Calculated properties

| formula | symmetry | system | functional | remark | result |
|---|---|---|---|---|---|
| H-terminated Si(001)-(2×1) with one subsurface C atom directly below the reaction site | - | reaction GeH4(g) + H* → GeH3* + H2(g) (exchange with a surface group; the molecule's Ge atom gives one of its own H atoms to the leaving group, and takes the surface's) at a surface Si atom, 2.36 nm² surface cell | transition-state theory on ωB97M-V//r²SCAN+rVV10 with a CCSD(T) cluster correction | not checked against measurements | log10 of the reaction rate per free site in s⁻¹ from the gas at 1 Torr and 400 °C -9.8; log10 of the reaction rate per free site in s⁻¹ from the gas at 1 Torr and 600 °C -6.3; log10 of the reaction rate per free site in s⁻¹ from the gas at 1 Torr and 800 °C -4.1; log10 of the reaction rate per free site in s⁻¹ from the gas at 1 Torr and 1000 °C -2.5; log10 k (s⁻¹) for barrier crossing from the adsorbed state, 400 °C -2.4; log10 k (s⁻¹) for barrier crossing from the adsorbed state, 600 °C 1.4 |
| β-Si3N4 | - | Si-site Ti (Ti_Si), lowest-energy configuration for each charge state | HSE06 | the supercell may bias an open shell's anisotropy; not checked against measurements | lowest principal value of the force dipole tensor at defect charge q = -2, Fermi level at the top of the valence band (positive when it dilates the crystal) 9.1 eV; middle of the three eigenvalues of the elastic dipole P, charge state q = -2, Fermi level pinned at the VBM, P > 0 for expansion 23.1 eV; highest principal component of the elastic dipole tensor, P_max (charge state -2, Fermi level at the valence band maximum, positive for expansion of the host) 24.8 eV |
| single H substituting for one O in amorphous In–Zn oxide of composition In:Zn = 5:1 | - | mean of the values at the individual sites | HSE06 (relaxed in HSE06) + transition-state theory with r²SCAN prefactors | a learned potential made the glass; not checked against measurements; only 10 of 21 sites gave a value; in r2SCAN it would probably ionise first at most sites | log10 of the jump rate in Hz at 100 °C, lowest-barrier H hop between metal neighbours, charge state +1 -7.6; log10 of the jump rate in Hz at 250 °C, lowest-barrier H hop between metal neighbours, charge state +1 -1.7; log10 of the jump rate in Hz at 400 °C, lowest-barrier H hop between metal neighbours, charge state +1 1.5 |
| the gas-phase dissociative ionization e⁻ + AlCl2(OtBu) → AlCl2⁺ + OtBu + 2 e⁻ | - | - | PBE0-D3(BJ)//ωB97X-D3(BJ) | not checked against measurements | thermochemical onset at 0 K 12.61 eV |
| gaseous GaMe3(AsH3)⁻ | - | doublet, anion of: (arsine)trimethylgallium | ωB97X-D3(BJ) | the ion is at best metastable | Ga–C distance (center to ligand) 2.020 Å; R_Ga–As 2.592 Å; smallest As–Ga–C bond angle 104 deg; largest ∠As–Ga–C 108 deg; angle C-Ga-C 113 deg |
| hydrogenated amorphous silicon carbonitride (SiCN:H) with 21% H (modelled as Si46N32C26H28) | - | reaction Si-H + HF → Si-F + H2 of one molecule with one Si-H bond, at one 1.49 Å bond picked as typical, with the attacked Si bonded to H at 1.49, N at 1.81, C at 1.94 and C at 2.13 Å, and the leaving H to 1 Si | r²SCAN+rVV10 | not checked against measurements; the glass is a bond-switching model; this glass's gap and easiest reactions may be those of defects | energy of the unreacted molecule adjacent to the bond vs. the isolated molecule and guest-free glass -1.06 eV |
| monoclinic HfO2 | - | Hf-site Sn (Sn_Hf), charge -2, atom: O with 3 Hf at 2.10 to 2.16 Å and 1 Sn at 2.60 Å, 2.6 Å from the defect | PBEsol ΔSCF on r²SCAN geometries | such values missed their lab check | O 1s XPS chemical shift vs. the equivalent site in the defect-free crystal -0.97 eV; O 1s BE shift referenced to the mean over O sites in the pristine host -0.73 eV |
| SiMe3Cl adsorbed on bare hexagonal La2O3(0001) | - | molecularly adsorbed at 0.83 per nm² | rev-vdW-DF2//r²SCAN+rVV10 | not checked against measurements; at best metastable, as a reacted form is lower in r2SCAN+rVV10 | binding energy to the surface (negative if bound) -0.45 eV |
| clean (0001) surface of ruthenium | - | NH3 adsorbed on a full inhibitor layer of acetylacetone (enol) (bound by Hacac → C5H7O2* + ½ H2; 2.5 per nm²), 1.57 nm² supercell | optB88-vdW//r²SCAN+rVV10 | r2SCAN+rVV10 missed its lab check on layers' densities and losses | E_ads of the molecule (negative = bound) -0.63 eV |
| PbTaS2 | P63/mmc | r2SCAN-optimized geometry | r²SCAN + Boltzmann transport with a constant mean free path | this method missed its lab check; may not be converged; so anisotropic that a polycrystal's value can lie far from the mean | ordinary low-field Hall coefficient RH for B ∥ a at 295 K (negative for electrons) 10.3 ×10⁻¹⁰ m³/C; low-field ordinary Hall coefficient RH at 295 K for B ∥ c 6.41 ×10⁻¹⁰ m³/C; ordinary ⟨RH⟩ (295 K, B → 0, orientation average) 9.02 ×10⁻¹⁰ m³/C |
| a-SiCN:H with 39 at.% H (modeled as Si36N22C28H54) | - | reaction Si-CH3 + HBr → Si-Br + CH4 of one molecule with one Si-CH3 bond, at one 1.87 Å bond picked for a low product, with the attacked Si bonded to 2 N and 2 C, and the leaving C to 3 H and 1 Si at angles of 110°, 111° and 113° to the bond, in the product | r²SCAN+rVV10 | the glass is a bond-switching model | net atomic charge on the attacked Si (Bader) 2.90 e; QTAIM charge of the molecule's Br atom -0.73 e |
| Ga2O3 (amorphous) | - | Ga atom (bonded to 4 O and 1 H; to 5 O without the defect; 2.17 Å from the defect) at interstitial H (charge -1; as H on metal; nearest metals Ga at 1.6 Å, Ga at 2.2 Å, Ga at 2.5 Å, Ga at 2.6 Å and Ga at 3.2 Å) | r2SCAN | not checked against measurements; a learned potential made the glass; usually not the lowest form at this charge; includes a lasting rearrangement of the glass; without the cell's charged background, about 0.2 eV higher per unit of positive charge; with the core hole its sign may differ | initial-state ΔBE(Ga 1s) vs. the Ga mean in the defect-free film -0.29 eV; initial-state contribution to the Ga 1s binding energy shift, referenced to the same atom with no defect present -0.49 eV |
| ionizing collision of an electron with a free CF3Cl molecule producing CF3 + Cl⁺ + 2e | - | - | B2GP-PLYP-D3(BJ)//ωB97X-D3(BJ) | this method's mean absolute error is over its lab check's limit | thermochemical onset at 0 K 16.44 eV |
| the gas-phase reaction GeH3(NHtBu) → GeH3 + NHtBu | - | - | CCSD(T)//PBE0-D3(BJ) | not checked against measurements | enthalpy of bond dissociation at 298 K 327.5 kJ mol⁻¹ |
| bare alpha-Al2O3 (0001) | - | surface O atom (bonded to Al, and to Hf of the adsorbate; 2.1 Å above the adsorbate-free surface's top heavy atom) beside the adsorbed product of the step HfCl3* → HfCl2* + Cl* (earlier: HfCl4 dissociates at its bond to Cl), adsorption density 0.73 nm⁻² | r²SCAN on r²SCAN+rVV10 geometries | the product may have lower forms | ground-state Bader charge of O -1.34 e; O Bader charge (core-hole state, incl. hole charge) -0.77 e |
| amorphous InGaZn4O7 capped with amorphous Al2O3 | - | Al atom (bonded to 4 O at 1.81 to 2.05 Å and 1 N at 1.90 Å; bonded to the added N; 2.1 Å into the amorphous Al2O3 from the interface) at an O vacancy with added NH (charge 0; at the interface) in a stack | PBEsol ΔSCF on HSE06 geometries | atoms' shifts narrowly missed their lab check; one small model of the interface; includes a wider rearrangement of the stack; atoms move off their sites; the frozen core made Al's shifts 12% off in test molecules | Al 2p core-level shift (CLS) referenced to the same atom in the defect-free cell -0.40 eV; Al 2p ΔBE, initial-state part (with defect minus without, same atom) -0.33 eV; final-state component of the Al 2p CLS vs. the same atom in the defect-free cell -0.07 eV |
| zincblende GaAs | F-43m | B interstitial (B_i), charge state +1, free-carrier scattering neglected, defect concentration 1 × 10²⁰ cm⁻³ | PBEsol (partly with r²SCAN force constants) + T-matrix and Boltzmann transport | the same calculation in r2SCAN missed its lab check on dopants that give free carriers; the defect's scattering is probably a little low; from a small supercell, whose images affect the defect strongly | lattice thermal conductivity at 300 K with defect scattering from force-constant changes only (defect mass neglected) 18.8 W/m·K |
| loss of one O atom from adsorbed HCOO to the Mo(110) surface, leaving HCO* and O* | - | - | rev-vdW-DF2 | not checked against measurements | reaction energy for separately adsorbed reactants and products -1.48 eV |
| amorphous In-Ga-Zn oxide (In:Ga:Zn = 1:3:6) | - | O atom (bonded to 2 Ga and 1 Zn; 3.89 Å from the defect) at interstitial H (charge -1; as H on metal; nearest metals Zn at 1.7 Å, In at 1.8 Å, In at 2.7 Å, Zn at 3.3 Å and In at 3.4 Å) | r2SCAN | not checked against measurements; a learned potential made the glass; usually not the lowest form at this charge; without the cell's charged background, about 0.2 eV higher per unit of positive charge; with the core hole its sign may differ | initial-state ΔBE(O 1s) vs. the O mean in the defect-free film 0.01 eV; initial-state contribution to the O 1s binding energy shift, referenced to the same atom with no defect present 0.08 eV |
| amorphous mixed oxide of indium, gallium and zinc in the atomic proportions 5:1:6 | - | O atom (neighbours Zn at 1.90 Å (which has 4 O), Zn at 1.91 Å (4 O), Zn at 1.98 Å (4 O)), defect-free, melt-quenched sample 3, broadened by 1 eV, energy scale aligned to the experimental peak of ZnO | r²SCAN with half a core hole | not checked against measurements; a learned potential made the glass | O K-edge absorption intensity at the top of peak 1 of 3 (as a cross section) 0.93 Mb; O K-edge XANES peak height (absolute cross section, 2nd of 3 peaks) 1.32 Mb; O K-edge XANES peak cross-section (peak 3 of 3) 0.58 Mb |
| aqueous cleavage of the Si-O bond of Si(CH2Cl)(OH)2-OSiH3 (a cluster model of a low-k film or a silane's monolayer) by HF | - | associative attack at 1 molar etchant, with 3 more water molecules included explicitly | DLPNO-CCSD(T)/CBS//B3LYP-D4 plus ωB97M-V/SMD solvation | this method missed its lab check | effective activation Gibbs energy at 25 °C (maximum rise above the lowest preceding minimum, reactants included) 65.7 kJ mol⁻¹; log10 of the per-bond transition state theory rate in s⁻¹ at 25 °C in 1 M etchant 1.3 |
| Zn atom inserted into amorphous LaAlO3 | - | charge state q = +2, electron chemical potential at midgap, average over the cells' most stable sites | r²SCAN+rVV10 on r²SCAN geometries | not checked against measurements; a learned potential made the glass | solution energy with respect to elemental bulk Zn -0.39 eV; solution energy relative to a free Zn atom -2.07 eV |
| (101)-oriented alpha-cristobalite SiO2 with 4.9 Q3 Si-OH surface sites per nm² | - | band of the O-H stretch of weakly hydrogen-bonded OH bonded to Si (4 modes per cell), cell area 1.6 nm² | PBEsol | - | bond length averaged over the stretching bonds 0.985 Å |
| Nb3Ir | Pm-3n | r2SCAN structure | r²SCAN + Boltzmann transport with a constant mean free path | not checked against measurements | three-axis average of the transverse orbital MR at a field-mean free path product of 100 T nm 1.8 %; three-axis average of the transverse orbital MR at a field-mean free path product of 1000 T nm 38 %; longitudinal orbital MR ratio [ρ(B) − ρ(0)]/ρ(0) at Bℓ = 100 T nm, three-axis mean 0.80 %; longitudinal orbital MR ratio [ρ(B) − ρ(0)]/ρ(0) at Bℓ = 1000 T nm, three-axis mean 6.2 % |